{"formula": "CdIn4P4S", "sg": "R3m", "xc": "r2SCAN+rVV10 shifted to the HSE06 gap", "static refractive index n(0)": 2.89, "electronic contribution to the dielectric constant": 8.38, "refractive index at a wavelength of 589 nm": 3.24, "long-wavelength birefringence": 0.019, "birefringence Δn at 589 nm": 0.017, "threshold energy for direct absorption of 1 per micrometer [eV]": 1.42}
{"formula": "KHgUBr6", "sg": "P-31c", "xc": "r2SCAN+U", "absolute value of the nuclear quadrupole coupling constant of bromine [MHz]": 92.8, "max. NQR freq. (Br) [MHz]": 47.2}
{"formula": "Tl2SrSnO6", "sg": "R3", "xc": "r2SCAN", "Sn 5p electron count per atom (filled states)": 0.9, "occupied Sn 5p band center relative to the valence band maximum [eV]": -3.04, "O 2p electron count per atom (filled states)": 5.0, "occupied O 2p band center relative to the valence band maximum [eV]": -1.66}
{"formula": "C12H12Br4CuN2", "sg": "P-1", "xc": "r2SCAN+rVV10", "Nv at 300 K [cm⁻³]": 5e+20, "ΔE to next VB (same spin) [eV]": 0.68, "separation of the valence-band edges of the two spin channels [eV]": 0.64}